Simulation summary

r²SCAN run on In3Bi3Se8 in R-3m, #166, Sb-for-Bi substitution (Sb_Bi), 1/6 substitution finished: unit cell dimension a = 8.510 Å, unit-cell edge length c = 20.44 Å, average bond length at the dopant site (6 nearest neighbors) = 2.899 Å, relative variation of the volume per atom = -0.621 %
r²SCAN run on Rh2PtIn in I4/mmm finished: unit cell dimension a = 4.031 Å, unit-cell edge length c = 7.622 Å